Computed values

Co4Nb4SiGe3 (#215) by HSEsol (remark: doubtful: it includes the strain energy of another functional's geometry) -> NbCoGe–NbCoSi mixing energy (F-43m endmembers as reference) 0.407 meV/atom